DFT results

formula & system & functional & remark & result \\
\hline
wurtzite AlN with Be on 16.7% of the cation sites and Ti on 16.7% of the cation sites & stress-free, one quasi-random Al32Be8Ti8N48 cell, single domain & r²SCAN+rVV10 & this method missed its lab check & piezoelectric modulus d33 12.5 pm/V; piezoelectric modulus d31 -4.1 pm/V; piezoelectric modulus d15 -0.9 pm/V; d33,f of a substrate-clamped film along the c axis 8.63 pm/V \\
polar Pca2₁ phase of Hf0.5Zr0.5O2 with 12.5 cat.% Bi and compensating vacancies on 3.12% of O sites & σ = 0, Hf14Zr14Bi4O62 SQS (one configuration), monodomain, direction 1 = longest axis, direction 3 = +P defined from the fluorite structure & HSE06 & not checked against measurements & piezoelectric modulus d33 -2.5 pm/V; piezoelectric modulus d31 -7.7 pm/V; piezoelectric modulus d32 -2.0 pm/V; piezoelectric modulus d15 -10.4 pm/V; piezoelectric modulus d24 6.2 pm/V; d33,f of a substrate-clamped film along the c axis -4.79 pm/V \\
polar orthorhombic (Pca21) Hf0.5Zr0.5O2 with Sn on 12.5% of the cation sites & σ = 0, Hf14Zr14Sn4O64 SQS (one configuration), monodomain, direction 1 = longest axis, direction 3 = +P defined from the fluorite structure & r²SCAN+rVV10 & not checked against measurements & piezoelectric modulus d33 -4.1 pm/V; piezoelectric modulus d31 -8.5 pm/V; piezoelectric modulus d32 -1.6 pm/V; piezoelectric modulus d15 -5.2 pm/V; piezoelectric modulus d24 4.8 pm/V; d33,f of a substrate-clamped film along the c axis -6.07 pm/V \\
wurtzite GaN with 4.17% Zn and 4.17% Zr on the cation sublattice & zero pressure, one Ga44Zn2Zr2N48 SQS, single-domain state & LDA & the same calculation in r2SCAN+rVV10 missed its lab check & piezoelectric modulus d33 3.5 pm/V; piezoelectric modulus d31 -1.8 pm/V; piezoelectric modulus d15 -3.6 pm/V; d33,f of a substrate-clamped film along the c axis 2.52 pm/V \\